Formula	Functional	Remark	Result
trigonal ZrTe2(0001)/tetragonal Sn(101) stack	r2SCAN+rVV10	-	work of separation 0.528 J/m²; shortest distance across 3.17 Å; contact potential 0.836 eV
hexagonal Ti(0001)/monoclinic ZrMo2O8(20-1) stack	r2SCAN+rVV10	this method failed a lab check: work of separation	work of separation 5.13 J/m²
hexagonal Ti(0001)/hexagonal MgTe(10-10) stack, lattice match 2	r2SCAN+rVV10	this method failed a lab check: work of separation	work of separation 1.75 J/m²
tetragonal CaHI(001)/tetragonal HgCdTe2(001) [zincblende (100)] stack	r2SCAN+rVV10	-	work of separation 0.179 J/m²; shortest distance across 3.84 Å; interface dipole -0.0961 eV
tetragonal SrGa4(101)/rhombohedral GeSb2Te4(0001) stack	r2SCAN+rVV10	this method failed a lab check: work of separation	work of separation 0.883 J/m²
tetragonal Hf3Te2(001)/cubic Ti3InN(100) stack	r2SCAN+rVV10	-	work of separation 1.17 J/m²; shortest distance across 2.73 Å; contact potential 0.440 eV
cubic KBr(100)/tetragonal CuPN2(101) stack	r2SCAN+rVV10	-	work of separation 0.864 J/m²; shortest distance across 2.35 Å; interface dipole -0.685 eV
Ag(111) on MoN(0001) (δ-MoN structure)	r2SCAN+rVV10	-	work of separation 1.76 J/m²; work of adhesion (at most twice the metal's surface energy) 1.76 J/m²; contact angle 65.1 degrees; spacing 1.74 Å
tetragonal ZnSnAs2(110)/cubic BaSnO3(110) stack	r2SCAN+rVV10	-	work of separation 1.29 J/m²; shortest distance across 2.00 Å; interface dipole 0.722 eV
cubic MgAl2O4(111)/orthorhombic RuSb2(010) stack	r2SCAN+rVV10	-	work of separation 1.39 J/m²; shortest distance across 2.21 Å; interface dipole -3.47 eV
orthorhombic Mo2C(010)/cubic GaN(110) stack	r2SCAN+rVV10	this method failed a lab check: work of separation	work of separation 2.94 J/m²
cubic Pt(110)/tetragonal Ag2BaGeS4(100) stack	r2SCAN+rVV10	this method failed a lab check: work of separation	work of separation 1.71 J/m²
cubic CaO(100)/rhombohedral RbTmO2(10-11) stack, lattice match 2	r2SCAN+rVV10	-	work of separation 0.377 J/m²; shortest distance across 2.48 Å; interface dipole 2.44 eV
cubic TmIn3(111)/hexagonal Ta3AlC2(0001) stack	r2SCAN+rVV10	-	work of separation 3.81 J/m²; shortest distance across 3.00 Å; contact potential -0.899 eV
cubic SrTiO3(100)/monoclinic Bi2In4S9(001) stack, lattice match 4	r2SCAN+rVV10	-	work of separation 1.04 J/m²; shortest distance across 2.46 Å; interface dipole -0.139 eV
hexagonal Ti(0001)/rhombohedral CaCO3(0001) stack	r2SCAN+rVV10	this method failed a lab check: work of separation	work of separation 1.99 J/m²
cubic Al(111)/monoclinic Nb2O5(100) stack	r2SCAN+rVV10	this method failed a lab check: work of separation	work of separation 1.38 J/m²
cubic Cu(100)/cubic PrN(100) stack	r2SCAN+rVV10	this method failed a lab check: work of separation	work of separation 1.72 J/m²
cubic Al(100)/hexagonal CaIn2P2(0001) stack, lattice match 3	r2SCAN+rVV10	this method failed a lab check: work of separation	work of separation 1.65 J/m²
orthorhombic SiSe2(100)/HfO2(011) (Pbca) stack	r2SCAN+rVV10	-	work of separation 0.285 J/m²; shortest distance across 2.83 Å; interface dipole -0.381 eV
Fd-3m MgAl2O4(110) on Fd-3m ZnAl2O4(110)	r2SCAN+rVV10	-	work of separation 4.82 J/m²; shortest distance across 1.91 Å; interface dipole -1.06 eV
Fm-3m Pt(111) on P63/mmc Ti3Al(0001), fit 2	r2SCAN+rVV10	-	work of separation 5.94 J/m²; shortest distance across 2.40 Å; contact potential 1.52 eV
tetragonal ZnF2(110)/tetragonal ScVO4(101) stack, lattice match 3	r2SCAN+rVV10	-	work of separation 0.654 J/m²; shortest distance across 1.98 Å; interface dipole 0.957 eV
cubic ScPd3(100)/monoclinic Co2Al9(001) stack	r2SCAN+rVV10	-	work of separation 5.12 J/m²; shortest distance across 2.49 Å; contact potential 0.620 eV